Simulation summary

We ran G0W0@ωB97X-D3(BJ)//ωB97X-D3(BJ) on gaseous NF2 (name: nitrogen difluoride) (remark: not checked against measurements) and found that its vertical ionization energy from occupied level 1 (counted from the HOMO, degenerate levels as one) is 12.2 eV, its vertical ionization energy from occupied level 2 (counted from the HOMO, degenerate levels as one) is 14.6 eV, its vertical ionization energy from occupied level 3 (counted from the HOMO, degenerate levels as one) is 15.2 eV, its vertical ionization energy from occupied level 4 (counted from the HOMO, degenerate levels as one) is 16.4 eV, its vertical ionization energy from occupied level 5 (counted from the HOMO, degenerate levels as one) is 17.4 eV and its vertical ionization energy from occupied level 6 (counted from the HOMO, degenerate levels as one) is 18.5 eV.